Calculated properties

scandium trialuminide (space group Pm3̄m), Re in solid solution, chemical potentials bounded by the elemental phases or spontaneous vacancy formation, competing compounds not considered; PBEsol on r2SCAN geometries (remark: the same calculation in r2SCAN missed its lab check); Al-rich equilibrium activation enthalpy of diffusion via V_Al, with its most stable site as the zero of energy: 3.90 eV; equilibrium activation energy for diffusion by the Al vacancy mechanism, relative to its most stable site (Sc-rich limit): 3.27 eV
platinum dialuminide (space group Fm3̄m), Si in solid solution, chemical potentials bounded by the elemental phases or spontaneous vacancy formation, competing compounds not considered; r²SCAN (remark: this method missed its lab check); equilibrium activation energy for diffusion by the Al vacancy mechanism, relative to its most stable site (Pt-rich limit): 2.40 eV; Al-rich equilibrium activation enthalpy of diffusion via V_Al, with its most stable site as the zero of energy: 5.11 eV
ScAl (space group Pm3̄m), Sn in solid solution, chemical potentials bounded by the elemental phases or spontaneous vacancy formation, competing compounds not considered; PBEsol on r2SCAN geometries (remark: the same calculation in r2SCAN missed its lab check; this route is in doubt); equilibrium activation energy for diffusion by the Al vacancy mechanism, relative to its most stable site (Sc-rich limit): 2.96 eV; Al-rich equilibrium activation enthalpy of diffusion via V_Al, with its most stable site as the zero of energy: 3.89 eV
gold dialuminide (space group Fm3̄m), Ru in solid solution, chemical potentials bounded by the elemental phases or spontaneous vacancy formation, competing compounds not considered; RPBE on r2SCAN geometries (remark: the same calculation in r2SCAN missed its lab check; this route is in doubt); equilibrium activation energy for diffusion by the Al vacancy mechanism, relative to its most stable site (Au-rich limit): 2.88 eV; Al-rich equilibrium activation enthalpy of diffusion via V_Al, with its most stable site as the zero of energy: 5.38 eV
titanium trialuminide (space group I4/mmm), Sb in solid solution, chemical potentials bounded by the elemental phases or spontaneous vacancy formation, competing compounds not considered; RPBE on r2SCAN geometries (remark: the same calculation in r2SCAN missed its lab check; this route is in doubt); equilibrium activation energy for diffusion by the Al vacancy mechanism, relative to its most stable site (Ti-rich limit): 2.32 eV; Al-rich equilibrium activation enthalpy of diffusion via V_Al, with its most stable site as the zero of energy: 2.83 eV
niobium trialuminide (space group I4/mmm), Hf in solid solution, chemical potentials bounded by the elemental phases or spontaneous vacancy formation, competing compounds not considered; PBEsol on r2SCAN geometries (remark: the same calculation in r2SCAN missed its lab check; this route is in doubt); equilibrium activation energy for diffusion by the Al vacancy mechanism, relative to its most stable site (Nb-rich limit): 2.80 eV; Al-rich equilibrium activation enthalpy of diffusion via V_Al, with its most stable site as the zero of energy: 5.63 eV